First-principles data

Compound, System, Functional, Remark, Result
gas-phase reaction CH2CCHNH2 → CH2CCNH + H2, -, r²SCAN+rVV10//PBE0-D3(BJ), not checked against measurements, ΔH_rxn at 298 K 129.0 kJ/mol
the gas-phase insertion YCl3 + SiCl2 → Y(SiCl3)Cl2, -, PW6B95-D3(BJ)//ωB97X-D3(BJ), the same calculation in ωB97M-V missed its lab check on transition metals' reaction enthalpies; a species has a lower isomer; the bond is only partly broken in the product, heat of reaction ΔH at 298 K -86.4 kJ/mol
protonolysis reaction Ti(OH)2F2(g) + H2O(g) → Ti(OH)3F(g) + HF(g), -, r²SCAN-D4//ωB97X-D3(BJ), the same calculation in ωB97M-V missed its lab check on transition metals' reaction enthalpies, heat of reaction ΔH at 298 K 49.1 kJ/mol
protonolysis reaction Rh(OH)2F4(g) + H2O(g) → Rh(OH)3F3(g) + HF(g), -, PW6B95-D3(BJ)//ωB97X-D3(BJ), the same calculation in ωB97M-V missed its lab check on transition metals' reaction enthalpies, heat of reaction ΔH at 298 K -13.9 kJ/mol
gas-phase protolysis Pt(CH3)2(cod) + PH3 → Pt(CH3)(PH2)(cod) + CH4, "cod: 1,5-cyclooctadiene", r²SCAN-D4//ωB97X-D3(BJ), the same calculation in ωB97M-V missed its lab check on transition metals' reaction enthalpies, heat of reaction ΔH at 298 K -91.0 kJ/mol
the gas-phase protolysis Si(CH3)4 + PH3 → CH3Si(CH3)2PH2 + CH4, -, ωB97M-V//ωB97X-D3(BJ), -, heat of reaction ΔH at 298 K -18.6 kJ/mol; ΔGr at 1 bar and 100 °C -23.1 kJ/mol; ΔGr at 1 bar and 200 °C -24.2 kJ/mol; ΔGr at 1 bar and 300 °C -25.2 kJ/mol; ΔGr at 1 bar and 400 °C -26.3 kJ/mol
gas-phase reaction MoH2Cp2 + SiF(OH)(OSiH3)2 → MoH(OSiF(OSiH3)2)Cp2 + H2, second reactant: a molecular model of a silanol beside a fluoride; surface modeled: silica, PW6B95-D3(BJ)//ωB97X-D3(BJ), not checked against measurements, heat of reaction ΔH at 298 K -25.2 kJ/mol
gas-phase ligand exchange between Hf(N(CH3)2)4 and BCl3 giving Hf(N(CH3)2)3Cl and BCl2N(CH3)2, -, PBE0-D3(BJ)//ωB97X-D3(BJ), not checked against measurements, heat of reaction ΔH at 298 K -183.0 kJ/mol